formula & system & functional & remark & net GPC (Cu, 200 °C) [atoms/nm²] & net GPC (Cu, 300 °C) [atoms/nm²] & net GPC (Cu, 400 °C) [atoms/nm²] \\
\hline
thermal ALD of copper onto Cu(111) with alternating Cu(P(CH$_3$)$_3$)Cp and H$_2$O$_2$ pulses, precursor first & doses: 10 Pa for 2 s then 100 Pa for 10 s, with 5 s purges & a mean-field microkinetic model on rev-vdW-DF2 (worse than guessing on published processes) & this model missed its lab check; the precursor already loosens a ligand as it lands; the model has no sink for the precursor's carbon, so any that stays limits growth; saturation is unsure, as dense layers rebuild the surface; self-limited growth & 4.2 & 4.9 & 5.3 \\